DFT results

first intermediate of aqueous H₂O₂-driven oxidation of the Ge-Si bond of Ge(SiH₃)(OH)₂-SiH₃, a SiGe cluster model, 6 further explicit waters, etchant at 1 mol/L, multistep oxidation; at this point: with the bond whole | B3LYP-D4/C-PCM | d(Ge–Si) for the bond to the leaving group 2.418 Å
third transition state in the aqueous oxidation of the Ge-Si bond of Ge(OH)3-SiH3 (a cluster model of SiGe) by HO2⁻, 3 further explicit waters, etchant at 1 mol/L, multistep oxidation; at this point: Ge-O forms and O-O breaks | B3LYP-D4/C-PCM | d(Ge–Si) for the bond to the leaving group 2.887 Å | unsigned wavenumber of the imaginary mode 272 cm-1 | Ge-O distance (forming bond) 2.544 Å | angle θ between the incipient bond and the bond to the leaving group (LG) 36 degrees